First-principles data

periclase (magnesium monoxide), nickel substituting for magnesium, charge +2, no free-carrier scattering; PBEsol (partly with r2SCAN force constants) + T-matrix and Boltzmann transport (remark: the same calculation in r2SCAN missed its lab check on dopants that give free carriers; the defect's scattering is probably a little low); lattice thermal conductivity at 300 K (1e17 defects/cm³) 54.2 W/(m K); lattice thermal conductivity at 300 K (1e18 defects/cm³) 54.1 W/(m K); lattice thermal conductivity at 300 K (1e19 defects/cm³) 52.7 W/(m K); lattice thermal conductivity at 300 K (1e20 defects/cm³) 43.8 W/(m K); lattice thermal conductivity at 300 K (1e21 defects/cm³) 24.5 W/(m K)
charge-compensated Ba-doped tetragonal ZrO2 (P42/nmc) with Ba on 3.12% of cation sites and vacancies on 1.56% of O sites, clamped to the polar phase's (001) plane at -1% biaxial strain, in its own lowest orientation, one quasi-random Zr31BaO63 cell; r2SCAN+rVV10 (remark: not checked against measurements); mean optical permittivity 5.05
a-InGaZnO4 at a low density of 4.75 g/cm³, O atom (bonded to 2 Ga and 2 Zn; 2.83 Å from the defect) at an O vacancy holding two H (charge 0; as two H on metals; the missing O was bonded to 1 In, 1 Ga and 1 Zn; nearest metals Ga at 2.0 Å, Zn at 2.2 Å, In at 2.2 Å, Ga at 3.0 Å and Zn at 3.7 Å); LAK on r2SCAN geometries (remark: such values missed their lab check; a learned potential made the glass); quadrupole coupling C_Q of ¹⁷O 2.69 MHz
amorphous In-Ga-Zn oxide (In:Ga:Zn = 1:1:2), Zn atom (bonded to 4 O; 3.19 Å from the defect) at an O vacancy holding two H (charge +2; as one H on metal and a hydroxyl; the missing O was bonded to 1 In, 1 Ga and 2 Zn; nearest metals In at 2.0 Å, Zn at 2.2 Å, Zn at 2.4 Å, Ga at 2.6 Å and Zn at 3.5 Å); LAK on r2SCAN geometries (remark: such values missed their lab check; a learned potential made the glass; includes a lasting rearrangement of the glass); quadrupole coupling C_Q of ⁶⁷Zn -15.2 MHz
polycrystalline bcc W interconnect line with a 1 nm nonconducting liner, trench twice as deep as wide, 295 K, diffuse walls, grains as long as the conductor is wide; PBEsol + a Boltzmann-Landauer line model (remark: not checked against measurements; some of the line model's inputs missed their lab checks); resistance per length (8 nm wide trench) 4150 Ω/μm; resistance per length (10 nm wide trench) 1930 Ω/μm; resistance per length (15 nm wide trench) 533 Ω/μm; resistance per length (20 nm wide trench) 226 Ω/μm; resistance per length (50 nm wide trench) 19.1 Ω/μm; resistance per length (12 nm wide trench) 1070 Ω/μm
Cl/IrSi(011), Si-terminated, axes b < a < c, 1.57 nm² cell; rev-vdW-DF2 (remark: not checked against measurements; the surface itself rearranges); mean formation energy per adsorbate (11.4 per nm², against Cl2(g)) -1.47 eV
reaction intermediate of RhCl(PF3)2 + AlH3 → RhH(PF3)2 + AlH2Cl (ligand exchange, gas phase), singlet, with both the old and the new bonds; r2SCAN-D4//ωB97X-D3(BJ) (remark: not checked against measurements); enthalpy at 298 K relative to the separated reactants -239.7 kJ/mol
gaseous (CH2SiCl2)2, name: 1,1,3,3-tetrachloro-1,3-disilacyclobutane; ωB97M-V//ωB97X-D3(BJ); C 2p share of the orbital emptied by vertical ionization 49 %; Cl 3p share of the orbital emptied by vertical ionization 38 %; Si 3p share of the orbital emptied by vertical ionization 9 %; share of the orbital emptied by vertical ionization that lies outside the free atoms' occupied shells 4 %; root-mean-square radius of the orbital emptied by vertical ionization 2.3 Å
gaseous Rh(OAc)⁺, doublet, cation of: (acetato)rhodium; B2GP-PLYP-D3(BJ)//ωB97X-D3(BJ); electronic energy of the quartet relative to the doublet 0.40 eV
wurtzite GaN doped with 8.33% In on the cation sites, (0001) film at -2% biaxial strain, one quasi-random Ga44In4N48 cell; r2SCAN meta-GGA (remark: not checked against measurements); static permittivity perpendicular to c (at fixed strain) 9.36; static permittivity along c (at fixed strain) 10.72
ionizing collision of an electron with a free GeOCl2 molecule producing GeCl2 + O⁺ + 2e; B2GP-PLYP-D3(BJ)//ωB97X-D3(BJ) (remark: not checked against measurements); thermochemical threshold energy at 0 K 16.99 eV
zinc blende indium monophosphide (No. 216), tin substituting for indium; HSE06 hybrid DFT (remark: this method missed its lab check); highest stable charge 1 e; lowest stable charge 0.00 e
O3/Ir(211); optB88-vdW//rev-vdW-DF2 (remark: the same calculation in rev-vdW-DF2 missed its lab check; a stray imaginary mode, so a lower structure may lie near; some starts fell apart, so it may be short-lived); adsorption energy (negative if bound) -3.63 eV; formation energy (against H2O(g) and H2(g)) 4.89 eV
gas-phase reaction GaMe2(CF3) → GaMe2 + CF3; PBE0-D3(BJ) (remark: not checked against measurements); bond dissociation enthalpy at 298 K 301.8 kJ/mol; reaction entropy at 298 K and 1 bar 152 J/(mol K)
bare Mo(110), C atom (bonded to 2 H, O and C) of intact adsorbed EtOH, coverage 0.89 per nm²; RPBE ΔSCF on r2SCAN+rVV10 geometries (remark: not checked against measurements); core-level C 1s binding-energy shift (relative to C bonded to 2 H, O and C in gaseous EtOH, after adding the adsorbate-free surface's work function) -1.17 eV
amorphous oxide of In and Ga in the atomic ratio 1:1, Ga atom (bonded to 5 O; 3.47 Å from the defect) at an O vacancy (charge +2; the missing O was bonded to 3 In and 1 Ga; nearest metals Ga at 2.0 Å, In at 2.3 Å, In at 2.5 Å, In at 2.7 Å and In at 3.3 Å); r2SCAN meta-GGA (remark: not checked against measurements; a learned potential made the glass; without the cell's charged background, about 0.2 eV higher per unit of positive charge; with the core hole its sign may differ); initial-state Ga 1s binding-energy shift (relative to its element's mean in the defect-free film) 0.19 eV; initial-state Ga 1s binding-energy shift (relative to the same atom without the defect) 0.23 eV